Crystal; Symmetry; System; Method; Remark; Result
gas-phase reaction H2O + cyclo[CH2SiH2CH2SiH2] → CH3SiH2CH2SiH2OH; -; "second reactant: a molecular model of a carbosilane ring of two Si; surface modeled: a low-k organosilicate"; transition-state theory with Eckart tunneling on CCSD(T)//ωB97X-D3(BJ); not checked against measurements; "log10 of the rate constant in cm³ molecule⁻¹ s⁻¹ (100 °C, high-pressure limit) -32.4; log10 of the rate constant in cm³ molecule⁻¹ s⁻¹ (200 °C, high-pressure limit) -28.3; log10 of the rate constant in cm³ molecule⁻¹ s⁻¹ (300 °C, high-pressure limit) -25.6; log10 of the rate constant in cm³ molecule⁻¹ s⁻¹ (400 °C, high-pressure limit) -23.7"
Pt-Ga compound Pt₂Ga; Pmma; relaxed using the r2SCAN functional, b the shortest axis and a the longest; DFT-HSE06; -; "ballistic conductance per area (across the (001) plane) 0.0950 ×10¹⁵ S/m²; ballistic conductance per area (across the (100) plane) 0.129 ×10¹⁵ S/m²; ballistic conductance per area (across the (010) plane) 0.150 ×10¹⁵ S/m²; ballistic conductance per area (across the (110) plane) 0.152 ×10¹⁵ S/m²; ballistic conductance per area (across the (101) plane) 0.101 ×10¹⁵ S/m²; ballistic conductance per area (across the (011) plane) 0.141 ×10¹⁵ S/m²"
Be-substituted polar orthorhombic ZrO₂ with Be on 3.12% of cation sites and 1.56% of the O sites vacant to compensate it; -; no applied stress, one SQS realization with cell contents Zr₃₁BeO₆₃; r2SCAN+rVV10; -; "effective coordination number of Be 3.0; mean bond length of Be 1.564 Å; effective coordination number of Zr 6.6; mean bond length of Zr 2.141 Å; effective coordination number of O 3.3; mean bond length of O 2.114 Å"
gas-phase reaction WF5(OH) → WF5 + OH; -; -; a collision-limit estimate on PBE0-D3(BJ); not checked against measurements; "log10 of an upper bound on the high-pressure rate constant in s⁻¹ (200 °C) -25.0; log10 of an upper bound on the high-pressure rate constant in s⁻¹ (300 °C) -17.5; log10 of an upper bound on the high-pressure rate constant in s⁻¹ (400 °C) -12.2"